DFT results

RbCaSbI$_{6}$ (space group #149); r²SCAN; ΔH$_{f}$: -1.33 eV/atom
Au$_{2}$Ag$_{2}$Sn (space group #15); r²SCAN; ΔH$_{f}$: -0.05 eV/atom